{"compound": "BaMgAg₂Nb₂O₈", "space_group": "P3̄, no. 147", "method": "SevenNet-0 (machine-learned potential)", "bulk elastic modulus [GPa]": 72}
{"compound": "KAgGe2H6", "space_group": "Pm", "method": "r2SCAN", "bulk elastic modulus [GPa]": 9}